First-principles data

(101)-oriented UNi2Zn3 surface (Imm2, No. 44) by RPBE (remark: on the Zn side of (101), next to U and Zn) => RPBE dissociative adsorption energy of N2 (adjacent fragments) -1.08 eV
(010)-oriented La7In3O2 surface (Cmmm, No. 65) by RPBE (remark: on (010), next to In and La) => RPBE dissociative adsorption energy of N2 (adjacent fragments) -0.83 eV
orthorhombic Fe3B (Pnma), (011) surface by RPBE (remark: on (011), next to B and Fe) => RPBE dissociative adsorption energy of N2 (adjacent fragments) 0.19 eV
(10-12)-oriented Sc2Co3Ga surface (P63/mmc, No. 194) by RPBE (remark: on (10−12), next to Co and Sc) => RPBE dissociative adsorption energy of N2 (adjacent fragments) -1.18 eV
(11-20)-oriented TiRu2OsAl2 surface (P-3m1, No. 164) by RPBE (remark: on (11−20), next to Os, Ru and Ti) => RPBE dissociative adsorption energy of N2 (adjacent fragments) -1.94 eV
(10-11)-oriented Fe8Ga surface (R-3, No. 148) by RPBE (remark: on (10−11), next to Fe) => RPBE dissociative adsorption energy of N2 (adjacent fragments) -0.70 eV
(100)-oriented Mn2FeOs2Ir surface (Pmma, No. 51) by RPBE (remark: on (100), next to Fe, Ir, Mn and Os) => RPBE dissociative adsorption energy of N2 (adjacent fragments) -1.20 eV
(100)-oriented CaGdTl2 surface (P4/mmm, No. 123) by RPBE (remark: on the GdTl side of (100), next to Ca, Gd and Tl) => RPBE dissociative adsorption energy of N2 (adjacent fragments) -1.91 eV
(010)-oriented La2RuCu2 surface (Cmcm, No. 63) by RPBE (remark: on (010), next to La and Ru) => RPBE dissociative adsorption energy of N2 (adjacent fragments) -1.06 eV
YNi2Zn3 (P6/mmm), (30-31) surface by RPBE (remark: on (30−31), next to Ni, Y and Zn) => RPBE dissociative adsorption energy of N2 (adjacent fragments) -0.99 eV
(100)-oriented La4InTe3 surface (Pm-3m, No. 221) by RPBE (remark: on the La2InTe side of (100), next to In and La) => RPBE dissociative adsorption energy of N2 (adjacent fragments) -2.06 eV
(110)-oriented Zr4Tc7Ge6 surface (Im-3m, No. 229) by RPBE (remark: on the Tc side of (110), next to Tc and Zr) => RPBE dissociative adsorption energy of N2 (adjacent fragments) -0.71 eV
(11-21)-oriented MoMnP surface (P-62m, No. 189) by RPBE (remark: on the MoP side of (11−21), next to Mn, Mo and P) => RPBE dissociative adsorption energy of N2 (adjacent fragments) -0.78 eV
(010)-oriented Mn2Fe7Si3 surface (Cmcm, No. 63) by RPBE (remark: on (010), next to Fe, Mn and Si) => RPBE dissociative adsorption energy of N2 (adjacent fragments) -0.67 eV
La4FeCo3Si4 (P-42m), (001) surface by RPBE (remark: on (001), next to La and Si) => RPBE dissociative adsorption energy of N2 (adjacent fragments) -1.81 eV